{"compound": "AlN (wurtzite), Ga content 8.33% and Gd content 8.33% of cation sites", "system": "fully relaxed, single Al40Ga4Gd4N48 SQS", "method": "r2SCAN+rVV10", "mean Born effective charge of Al, ⊥ c [e]": 2.57, "mean Born effective charge of aluminum parallel to the c axis [e]": 2.71, "mean Born effective charge of Ga, ⊥ c [e]": 2.60, "mean Born effective charge of gallium parallel to the c axis [e]": 2.74, "mean Born effective charge of Gd, ⊥ c [e]": 3.17, "mean Born effective charge of gadolinium parallel to the c axis [e]": 3.26}
{"compound": "lutetium-doped wurtzite AlN (33.3% of cation sites)", "system": "(0001) film, biaxial strain ε = -3%, one quasi-random cation arrangement in an Al32Lu16N48 cell", "method": "r2SCAN+rVV10", "mean Born effective charge of Al, ⊥ c [e]": 2.61, "mean Born effective charge of aluminum parallel to the c axis [e]": 2.72, "mean Born effective charge of Lu, ⊥ c [e]": 2.91, "mean Born effective charge of lutetium parallel to the c axis [e]": 3.03, "mean Born effective charge of N, ⊥ c [e]": -2.71, "mean Born effective charge of nitrogen parallel to the c axis [e]": -2.82}
{"compound": "AlN (wurtzite), Mg content 16.7% and Ta content 8.33% of cation sites", "system": "(0001) film, biaxial strain ε = +3%, one quasi-random cation arrangement in an Al36Mg8Ta4N48 cell", "method": "r2SCAN+rVV10", "mean Born effective charge of Al, ⊥ c [e]": 2.61, "mean Born effective charge of aluminum parallel to the c axis [e]": 2.78, "mean Born effective charge of Mg, ⊥ c [e]": 1.82, "mean Born effective charge of magnesium parallel to the c axis [e]": 2.07, "mean Born effective charge of Ta, ⊥ c [e]": 3.62, "mean Born effective charge of tantalum parallel to the c axis [e]": 4.51}
{"compound": "AlN (wurtzite), Sr content 4.17% and Sn content 4.17% of cation sites", "system": "fully relaxed, single Al44Sr2Sn2N48 SQS", "method": "r2SCAN+rVV10", "mean Born effective charge of Al, ⊥ c [e]": 2.55, "mean Born effective charge of aluminum parallel to the c axis [e]": 2.70, "mean Born effective charge of Sr, ⊥ c [e]": 2.31, "mean Born effective charge of strontium parallel to the c axis [e]": 2.29, "mean Born effective charge of Sn, ⊥ c [e]": 3.18, "mean Born effective charge of tin parallel to the c axis [e]": 3.51}
{"compound": "AlN (wurtzite), Zn content 16.7% and Ti content 16.7% of cation sites", "system": "(0001) film, biaxial strain ε = -3%, one quasi-random cation arrangement in an Al32Zn8Ti8N48 cell", "method": "r2SCAN+rVV10", "mean Born effective charge of Al, ⊥ c [e]": 2.67, "mean Born effective charge of aluminum parallel to the c axis [e]": 2.78, "mean Born effective charge of Zn, ⊥ c [e]": 1.75, "mean Born effective charge of zinc parallel to the c axis [e]": 1.97, "mean Born effective charge of Ti, ⊥ c [e]": 3.58, "mean Born effective charge of titanium parallel to the c axis [e]": 3.73}
{"compound": "AlN (wurtzite), Ca content 16.7% and Zr content 16.7% of cation sites", "system": "(0001) film, biaxial strain ε = +1%, one quasi-random cation arrangement in an Al32Ca8Zr8N48 cell", "method": "r2SCAN+rVV10", "mean Born effective charge of Al, ⊥ c [e]": 2.65, "mean Born effective charge of aluminum parallel to the c axis [e]": 2.75, "mean Born effective charge of Ca, ⊥ c [e]": 2.16, "mean Born effective charge of calcium parallel to the c axis [e]": 2.25, "mean Born effective charge of Zr, ⊥ c [e]": 3.77, "mean Born effective charge of zirconium parallel to the c axis [e]": 4.08}
{"compound": "wurtzite-structure AlN", "system": "(0001) film, ε_xx = ε_yy = -1%", "method": "r2SCAN+rVV10", "mean Born effective charge of Al, ⊥ c [e]": 2.53, "mean Born effective charge of aluminum parallel to the c axis [e]": 2.67, "mean Born effective charge of N, ⊥ c [e]": -2.53, "mean Born effective charge of nitrogen parallel to the c axis [e]": -2.67}
{"compound": "monoclinic (P21/c) HfO2 with Al on 6.25% and Ce on 3.12% of cation sites and compensating vacancies on 1.56% of O sites", "system": "fully relaxed, single Hf29Al2CeO63 SQS", "method": "r2SCAN+rVV10", "mean BEC of Al [e]": 3.37, "mean BEC of Hf [e]": 5.11, "mean BEC of Ce [e]": 5.42, "mean BEC of O [e]": -2.55}
{"compound": "wurtzite AlN with Ca on 12.5% of the cation sites and Zr on 12.5% of the cation sites", "system": "stress-free, one quasi-random Al36Ca6Zr6N48 cell", "method": "r2SCAN+rVV10", "mean Born effective charge of Al, ⊥ c [e]": 2.61, "mean Born effective charge of aluminum parallel to the c axis [e]": 2.73, "mean Born effective charge of Zr, ⊥ c [e]": 3.79, "mean Born effective charge of zirconium parallel to the c axis [e]": 4.10, "mean Born effective charge of Ca, ⊥ c [e]": 2.13, "mean Born effective charge of calcium parallel to the c axis [e]": 2.23}
{"compound": "P21/c ZrO2 with 18.8% of the cations replaced by Al, charge-balanced by O vacancies at 4.69% site concentration", "system": "fully relaxed, single Zr26Al6O61 SQS", "method": "r2SCAN+rVV10", "mean BEC of Al [e]": 3.25, "mean BEC of Zr [e]": 5.16, "mean BEC of O [e]": -2.52}
{"compound": "gadolinium-doped wurtzite AlN (16.7% of cation sites)", "system": "(0001) film, biaxial strain ε = +2%, one quasi-random cation arrangement in an Al40Gd8N48 cell", "method": "r2SCAN+rVV10", "mean Born effective charge of Al, ⊥ c [e]": 2.60, "mean Born effective charge of aluminum parallel to the c axis [e]": 2.73, "mean Born effective charge of Gd, ⊥ c [e]": 3.17, "mean Born effective charge of gadolinium parallel to the c axis [e]": 3.49, "mean Born effective charge of N, ⊥ c [e]": -2.70, "mean Born effective charge of nitrogen parallel to the c axis [e]": -2.86}
{"compound": "P21/c monoclinic phase of HfO2 with Al dopants on 6.25% of cation sites and P co-dopants on 6.25%", "system": "fully relaxed, single Hf28Al2P2O64 SQS", "method": "r2SCAN+rVV10", "mean BEC of Al [e]": 3.36, "mean BEC of Hf [e]": 5.07, "mean BEC of P [e]": 4.06, "mean BEC of O [e]": -2.45}
{"compound": "P21/c ZrO2 with 6.25% of the cations replaced by Al, charge-balanced by O vacancies at 1.56% site concentration", "system": "coherent with the (111) plane of the polar phase at +3% biaxial strain, in its own most stable orientation, one SQS supercell (Zr30Al2O63)", "method": "r2SCAN+rVV10", "mean BEC of Al [e]": 3.35, "mean BEC of Zr [e]": 5.27, "mean BEC of O [e]": -2.61}
{"compound": "monoclinic (P21/c) HfO2 with Al on 3.12% of the cation sites and Ta on 3.12% of the cation sites", "system": "stress-free, one quasi-random Hf30AlTaO64 cell", "method": "r2SCAN+rVV10", "mean BEC of Al [e]": 3.49, "mean BEC of Hf [e]": 5.13, "mean BEC of Ta [e]": 6.14, "mean BEC of O [e]": -2.56}
{"compound": "P21/c monoclinic phase of Hf0.5Zr0.5O2 with Al dopants on 12.5% of cation sites and W co-dopants on 6.25%", "system": "fully relaxed, single Hf13Zr13Al4W2O64 SQS", "method": "r2SCAN+rVV10", "mean BEC of Al [e]": 3.41, "mean BEC of Hf [e]": 5.19, "mean BEC of Zr [e]": 5.21, "mean BEC of W [e]": 6.38, "mean BEC of O [e]": -2.52}
{"compound": "indium-doped wurtzite AlN (33.3% of cation sites)", "system": "(0001) film, biaxial strain ε = +3%, one quasi-random cation arrangement in an Al32In16N48 cell", "method": "r2SCAN+rVV10", "mean Born effective charge of Al, ⊥ c [e]": 2.60, "mean Born effective charge of aluminum parallel to the c axis [e]": 2.72, "mean Born effective charge of In, ⊥ c [e]": 2.73, "mean Born effective charge of indium parallel to the c axis [e]": 2.99, "mean Born effective charge of N, ⊥ c [e]": -2.64, "mean Born effective charge of nitrogen parallel to the c axis [e]": -2.81}